Calculated properties

Calculations on PbCs$_2$O$_3$ (#63) with r2SCAN meta-GGA yield an electron effective mass of 0.54 m₀.